Computed values

In3Gd3Si (Imm2)
functional: PET-OMat-S (machine-learned potential)
arithmetic mean of the Voigt and Reuss shear moduli: 26.54 GPa
modulus of elasticity (Hill average): 68.34 GPa
Poisson's ratio (Voigt–Reuss–Hill average): 0.287
longitudinal sound velocity vl (polycrystalline): 3.442 km/s
vt (polycrystal): 1.880 km/s
θD^el: 208.9 K